RhSi in P213, 0.2 at.% excess Rh by r²SCAN + transition-state theory with r²SCAN vibrations (remark: this method missed its lab check on diffusion in compounds; a lower path may exist) → local Arrhenius slope −kB ∂ln D/∂(1/T) at 300 °C for net-transport, non-tracer D of whole formula units 0.72 eV, lg(D/(cm²/s)) for net, non-tracer transport of entire formula units, T = 100 °C -18.3, lg(D/(cm²/s)) for net, non-tracer transport of entire formula units, T = 300 °C -14.4, lg(D/(cm²/s)) for net, non-tracer transport of entire formula units, T = 400 °C -13.5, Arrhenius prefactor of the formula-unit diffusivity for net mass transport, non-tracer 9e-09 cm²/s, activation volume ΔV* of the net-transport diffusion coefficient of complete formula units (not a tracer coefficient) -0.21 atomic volumes